Computed values

Task: estimate the DD-r²SCAN result for the carbon interstitial in monoclinic HfO2 in P21/c, #14 (M_tot = 1 μ_B at q = -3, M_tot = 0 μ_B at q = -4, metastable state at q = -4) (remark: one charge is never the lowest (negative U); the same atoms are lower as another defect; such values missed their lab check).
Answer: relaxation energy in charge state -3, from the equilibrium geometry of charge state -4 1.63 eV, Huang–Rhys factor S for relaxation in charge state -3 from the geometry of charge state -4 82, ħΩ (charge -3, -3/-4 configuration coordinate) 17 meV, relaxation energy in charge state -4, from the equilibrium geometry of charge state -3 1.32 eV, Huang–Rhys factor S for relaxation in charge state -4 from the geometry of charge state -3 71 and ħΩ (charge -4, -3/-4 configuration coordinate) 15 meV